First-principles data

We ran r²SCAN+rVV10 on Zr2Rb3P5S18 [Cc, monoclinic] and found that its elastic modulus c46 is -0.3 GPa.

When Ru2Y2Si2B [C2/m, monoclinic] is calculated with r2SCAN, the elastic modulus c11 is 192 GPa, the elastic modulus c12 is 92.0 GPa, the elastic modulus c13 is 79.2 GPa, the elastic modulus c22 is 254 GPa, the elastic modulus c23 is 81.1 GPa and the elastic modulus c33 is 214 GPa.

We ran r2SCAN on ScNi3P2 [C2/m] and found that its elastic modulus c46 is 0.8 GPa.

We ran r²SCAN+rVV10 on kingite (Al3(PO4)2F3·7H2O) and found that its elastic modulus c24 is -3.0 GPa, its elastic modulus c25 is -4.0 GPa, its elastic modulus c26 is 3.7 GPa, its elastic modulus c34 is -6.2 GPa, its elastic modulus c35 is -15.8 GPa and its elastic modulus c36 is 1.6 GPa.

We ran r2SCAN on Mg7Ba2 [R-3m, rhombohedral] and found that its elastic modulus c11 is 42.2 GPa, its elastic modulus c12 is 17.1 GPa, its elastic modulus c13 is 16.4 GPa, its elastic modulus c33 is 53.6 GPa, its elastic modulus c44 is 17.2 GPa and its elastic modulus c14 is -0.3 GPa.

We ran r²SCAN+rVV10 on C14H16CdN2O6S [C2/c, monoclinic] and found that its elastic modulus c46 is -0.9 GPa.

We ran r2SCAN on Pd2NiNb [Pmmn, orthorhombic] and found that its elastic modulus c44 is 64.0 GPa, its elastic modulus c55 is 63.7 GPa and its elastic modulus c66 is 44.3 GPa.

We ran r²SCAN+rVV10 on C18H26CuN4O8S2 [P-1, triclinic] and found that its elastic modulus c11 is 22.9 GPa, its elastic modulus c12 is 12.3 GPa, its elastic modulus c13 is 15.2 GPa, its elastic modulus c22 is 50.5 GPa, its elastic modulus c23 is 15.0 GPa and its elastic modulus c33 is 31.7 GPa.